When the Ag_Cu-C_i pair in copper (Cu) [Fm-3m, #225] (108-site cell, d_pair = 3.06 Å, 3 host neighbors in common, CN(C–Cu) = 6) is calculated with DFT (r2SCAN) (remark: not checked against measurements), the Eb (positive if bound) is 0.090 eV.